compound & space group & case & method & nearest-neighbor Re-As distance (charge state -1) [Å] & off-center distance of the Re dopant, charge state -1 [Å] \\
\hline
zinc blende AlAs & - & Re replacing Al & HSE06 & 2.41 & 0.10 \\
InAl3As4 & P-43m & Re on In's site, an ordered alloy & DD-RSH-CAM & 2.55 & 0.01 \\